{"compound": "rock-salt sodium fluoride", "system": "under uniaxial strain of -1% in the [110] direction", "method": "vdW-DF-cx", "calculated minimum direct energy gap [eV]": 6.256, "measured": "unstrained NaF (NaCl structure, Fm-3m): band gap = 11.6 eV"}
{"compound": "Au3Pd3Sn2", "space_group": "Pm", "method": "PET-OMat-S (machine-learned potential)", "arithmetic mean of the Voigt and Reuss shear moduli [GPa]": 16.37, "E_VRH [GPa]": 46.95}